compound; space group; system; method; remark; valence band maximum below the vacuum level [eV]
(010) orthorhombic In₃AsSe₂S surface; Pmn2₁; In-terminated, with Se beneath, from the bulk band edges; HSE06; -; 6.35
C2H4O6P2Sn2; P21/c; (001) surface, ending in Sn over O, HO, H, P, C, O and Sn, from the bulk band edges; r2SCAN+rVV10; -; 4.80
(112̄0) hexagonal lanthanum tribromide surface; -; Br-terminated, with Br beneath, from the bulk band edges; r2SCAN+rVV10; -; 7.46
Li5La5Si4N12; P-4b2; (100) surface, ending in Si over LiN, from the bulk band edges; HSE06; -; 4.82
(110) tetragonal ordered BeSn₀.₅Si₀.₅As₂ surface; I4̄; As-terminated, with BeSi beneath, from the bulk band edges; HSE06; -; 5.48
(111̄) β-copper divanadate surface; -; CuO₃-terminated, with CuO beneath, from the bulk band edges; r2SCAN; -; 6.90
(010) epsilon-oxovanadium(V) phosphate surface; Cc; terminated by a half layer of O, with V beneath, from the bulk band edges; HSE06; -; 9.67
(110) monoclinic K₃BAs₂ surface; C2/c; As-terminated, with K beneath, from the bulk band edges; r2SCAN+rVV10; -; 3.76
(111) orthorhombic Y₂CuO₄ surface; Cmce; terminated by a half layer of O, with 2 Y beneath, from the bulk band edges; r2SCAN; -; 4.87
(512) monoclinic Ca₃HfZr₂N₆ surface; C2/m; terminated by CaZrN₂ (out of Ca₃HfZr₂N₆), with Ca₂HfZrN₄ (out of Ca₃HfZr₂N₆) and Ca₃HfZr₂N₆ beneath, from the bulk band edges; HSE06; -; 3.88
monoclinic SrVO₂(PO₄); P2₁/c; (001) surface plane, O-terminated, with Sr beneath, from the bulk band edges; r2SCAN; -; 7.61
(0001) trigonal Bi₄GeS₇ surface; P3̄m1; S-terminated, with Bi, S and Bi beneath, from the bulk band edges; HSE06; -; 6.40
(101̄1) rhombohedral SrZrN₂ surface; R3̄m; terminated by a half layer of Sr, with N beneath, from the bulk band edges; r2SCAN; -; 2.25
(010) orthorhombic BaZnGeSe₄ surface; Ama2; Se-terminated, with GeSe₂ (out of ZnGeSe₂), Zn (out of ZnGeSe₂), Se and 2 Ba beneath, from the bulk band edges; HSE06; -; 7.87
Cs2Li3I5; C2/m; (001) surface, ending in half a plane of I over I and Li, from the bulk band edges; HSE06; -; 7.39
(112̄0) hexagonal Nd₃CuGeS₇ surface; P6₃; terminated by a half layer of Cu₂Ge₂S₂, with 2 S beneath, from the bulk band edges; r2SCAN; 4f levels left out; 5.71
(010) monoclinic ordered Ba₀.₅Sr₀.₅O₂ surface; C2/m; BaSrO₄-terminated, with BaSrO₄ beneath, from the bulk band edges; HSE06; -; 4.54
(112) tetragonal CaCu₂F₈ surface; I422; F-terminated, with 2 F beneath, from the bulk band edges; HSE06; -; 11.05
(110) monoclinic lutetium dititanate surface; C2/m; O-terminated, with O and Lu beneath, from the bulk band edges; r2SCAN; -; 7.42
(112̄) monoclinic LiGeTaO₅ surface; C2/c; O-terminated, with O and Li beneath, from the bulk band edges; r2SCAN; -; 7.94
HgGeSe; Pmn21; (010) surface, ending in Ge over Se, from the bulk band edges; r2SCAN+rVV10; -; 4.85
(001) triclinic C₅H₉CdClN₂S₃ surface; P1̄; terminated by H (out of CH₂), with H (out of CH), C (out of CH), CH (out of CH₂) and 2 H beneath, from the bulk band edges; r2SCAN+rVV10; -; 5.12
(101̄0) trigonal SrNi₂F₆ surface; P3̄1m; terminated by a half layer of SrF₂, with Ni beneath, from the bulk band edges; r2SCAN+U; -; 7.08
(111̄) monoclinic CsHg₅Cl₁₁ surface; C2/m; terminated by a half layer of CsCl₂, with Cl beneath, from the bulk band edges; HSE06; -; 7.53